HfO$_{2}$:Pr (Pca2₁, 12.5% cation-site substitution, 3.12% of O sites vacant for charge balance) (zero stress, single Hf$_{28}$Pr$_{4}$O$_{62}$ SQS, homogeneous polarization switching via Pbcm, O ions crossing the cation planes) was studied in r2SCAN meta-GGA (remark: not checked against measurements; the polar phase is strongly distorted; includes an atom's hop to another site), where its energy barrier for polarization reversal equals 194.7 meV per formula unit, its energy difference between the reversed and initial states at fixed dopant positions equals 24.6 meV per formula unit and its P$_{sp}$ (half the switching charge along c) equals 74.9 μC/cm2. Within r2SCAN meta-GGA, GaN (wurtzite), Mg content 8.33% and Ti content 8.33% of cation sites ((0001) film, +2% biaxial strain, one Ga$_{40}$Mg$_{4}$Ti$_{4}$N$_{48}$ SQS, lowest-barrier unconstrained switching path found, 48 f.u.) (remark: not checked against measurements) is found to have an energy barrier for polarization reversal of 88.4 meV per formula unit. Within DFT (PBEsol), Hf$_{0.5}$Zr$_{0.5}$O$_{2}$:Ca (Pca2₁, 6.25% cation-site substitution, 3.12% of O sites vacant for charge balance) ((111) film, +2% biaxial strain, one Hf$_{15}$Zr$_{15}$Ca$_{2}$O$_{62}$ SQS, lowest-barrier unconstrained switching path found, 32 f.u.) (remark: not checked against measurements) is found to have an energy barrier for polarization reversal of 24.7 meV per formula unit. AlN (wurtzite), Be content 8.33% and Sn content 8.33% of cation sites (cell relaxed to zero stress, single Al$_{40}$Be$_{4}$Sn$_{4}$N$_{48}$ SQS, lowest-energy polarization inversion path found with no imposed uniformity, 48 f.u.) was studied in r2SCAN meta-GGA (remark: not checked against measurements), where its energy barrier for polarization reversal equals 81.5 meV per formula unit. polar orthorhombic (Pca21) ZrO$_{2}$ ((101) film, in-plane biaxial strain -3%, best (lowest) unconstrained path found for reversing P in 32 f.u.) was studied in r2SCAN+rVV10 (remark: not checked against measurements), where its energy barrier for polarization reversal equals 29.0 meV per formula unit. Within HSE06 on r2SCAN+rVV10 geometries, ZrO$_{2}$:Be (Pca2₁, 3.12% cation-site substitution, 1.56% of O sites vacant for charge balance) (Zr$_{31}$BeO$_{63}$ SQS (one configuration), (111) film strained biaxially by 0%, collective polarization reversal with role reversal of polar and spacer layers) (remark: not checked against measurements) is found to have an energy barrier for polarization reversal of 24.6 meV per formula unit. Within DFT-LDA, HfO$_{2}$:Y (Pca2₁, 6.25% cation-site substitution, 1.56% of O sites vacant for charge balance) ((001) film, -1% biaxial strain, one Hf$_{30}$Y$_{2}$O$_{63}$ SQS, lowest-barrier unconstrained switching path found, 32 f.u.) (remark: not checked against measurements; the path passes a structure below both polar states) is found to have an energy barrier for polarization reversal of 33.3 meV per formula unit. Within DFT-LDA, Hf$_{0.5}$Zr$_{0.5}$O$_{2}$:Mg (Pca2₁, 6.25% cation-site substitution, 3.12% of O sites vacant for charge balance) (biaxially strained (0%) (001) film, single Hf$_{15}$Zr$_{15}$Mg$_{2}$O$_{62}$ SQS, coherent polarization reversal through the tetragonal structure) (remark: not checked against measurements; the tetragonal structure is distorted) is found to have an energy barrier for polarization reversal of 32.1 meV per formula unit, an energy difference between the reversed and initial states at fixed dopant positions of 6.8 meV per formula unit and a P$_{sp}$ (half the switching charge along c) of 47.5 μC/cm2. Within DFT (PBEsol), Hf$_{0.5}$Zr$_{0.5}$O$_{2}$:Tb (Pca2₁, 6.25% cation-site substitution, 1.56% of O sites vacant for charge balance) (cell relaxed to zero stress, single Hf$_{15}$Zr$_{15}$Tb$_{2}$O$_{63}$ SQS, all units switched together via the tetragonal structure) (remark: not checked against measurements) is found to have an energy barrier for polarization reversal of 45.7 meV per formula unit, an energy difference between the reversed and initial states at fixed dopant positions of 17.8 meV per formula unit and a P$_{sp}$ (half the switching charge along c) of 49.3 μC/cm2. polar orthorhombic (Pca21) Hf0.75Zr0.25O2 with Sc on 12.5% of the cation sites and compensating vacancies on 3.12% of the O sites (stress-free, one quasi-random Hf21Zr7Sc4O62 cell, uniform polarization reversal through the tetragonal structure) was studied in DFT (PBEsol) (remark: not checked against measurements), where its energy barrier for polarization reversal equals 25.8 meV per formula unit, its energy difference between the reversed and initial states at fixed dopant positions equals 5.8 meV per formula unit and its P$_{sp}$ (half the switching charge along c) equals 42.9 μC/cm2. Within HSE06 on r2SCAN+rVV10 geometries, HfO$_{2}$:In (Pca2₁, 6.25% cation-site substitution, 1.56% of O sites vacant for charge balance) (biaxially strained (0%) (111) film, single Hf$_{30}$In$_{2}$O$_{63}$ SQS, coherent polarization reversal, O-crossing path through Pbcm (cation planes traversed)) (remark: not checked against measurements) is found to have an energy barrier for polarization reversal of 205.4 meV per formula unit. Hf$_{0.75}$Zr$_{0.25}$O$_{2}$:La (Pca2₁, 6.25% cation-site substitution, 1.56% of O sites vacant for charge balance) (cell relaxed to zero stress, single Hf$_{23}$Zr$_{7}$La$_{2}$O$_{63}$ SQS, all units switched together via the tetragonal structure) was studied in HSE06 on r2SCAN+rVV10 geometries (remark: not checked against measurements; the tetragonal structure is distorted), where its energy barrier for polarization reversal equals 51.5 meV per formula unit. Within r2SCAN+rVV10, polar orthorhombic (Pca21) ZrO2 with N on 3.12% of the anion sites and compensating vacancies on 1.56% of the O sites ((001) film at -2% biaxial strain, Zr32O61N2 cell, uniform polarization reversal with the polar and spacer layers swapping roles) (remark: not checked against measurements) is found to have an energy barrier for polarization reversal of 56.0 meV per formula unit, an energy difference between the reversed and initial states at fixed dopant positions of 39.3 meV per formula unit and a P$_{sp}$ (half the switching charge along c) of 57.0 μC/cm2. Within DFT-LDA, La/W co-substituted Pca2₁ ZrO$_{2}$ (La on 12.5% of cation sites, W on 6.25% of cation sites) (cell relaxed to zero stress, single Zr$_{26}$La$_{4}$W$_{2}$O$_{64}$ SQS, all units switched together via the tetragonal structure) (remark: not checked against measurements; probably an upper bound; the tetragonal structure is distorted) is found to have an energy barrier for polarization reversal of 10.5 meV per formula unit. Within r2SCAN+rVV10, polar orthorhombic (Pca21) HfO$_{2}$ with Y on 6.25% of the cation sites and H on 3.12% of the anion sites (zero stress, single Hf$_{30}$Y$_{2}$O$_{62}$H$_{2}$ SQS, homogeneous polarization switching via Pbcm, O ions crossing the cation planes) (remark: not checked against measurements) is found to have an energy barrier for polarization reversal of 158.8 meV per formula unit, an energy difference between the reversed and initial states at fixed dopant positions of -0.1 meV per formula unit and a P$_{sp}$ (half the switching charge along c) of 66.8 μC/cm2. ZrO$_{2}$, polar orthorhombic Pca21 structure, O sublattice 1.56% vacant with no charge compensation ((001)-oriented film under 0% in-plane biaxial strain, Zr$_{32}$O$_{63}$ cell, homogeneous switching through the tetragonal structure) was studied in r2SCAN meta-GGA (remark: not checked against measurements), where its energy barrier for polarization reversal equals 41.2 meV per formula unit, its energy difference between the reversed and initial states at fixed dopant positions equals 0.0 meV per formula unit and its P$_{sp}$ (half the switching charge along c) equals 52.4 μC/cm2.